Simulation summary

crystal; space group; method; result; experiment
K2PbF6; P31c; DFT (r2SCAN); heat of formation -2.61 eV/atom; -
orthorhombic Na3YBi2; Pmn2_1, orthorhombic; r2SCAN+rVV10; heat of formation -0.64 eV/atom; -
cubic PaPt4Ge12; Im-3, cubic; DFT (r2SCAN); "mass density 9.84 g/cm3; formation energy ΔEcp relative to the most competing phases 21 meV per atom; cohesive energy 4.78 eV/atom; density of states at the Fermi energy 0.41 per eV per atom"; -
tetragonal PdO; -; DFT (r2SCAN); heat of formation -0.59 eV/atom; formation enthalpy -121 kJ/mol (298 K, approximate, typical of more recent work)
hexagonal WReTe2; P-6, hexagonal; r2SCAN+rVV10; V/N 27.0 Å3/atom; -
trigonal KCu3Se2; P-3m1, trigonal; r2SCAN+rVV10; net magnetic moment μ 0.00 μB per atom; -
orthorhombic SnClF; Pna2_1, orthorhombic; r2SCAN+rVV10; heat of formation -1.84 eV/atom; -
orthorhombic Mn4BeB4; Immm, orthorhombic; DFT (r2SCAN); heat of formation -0.37 eV/atom; -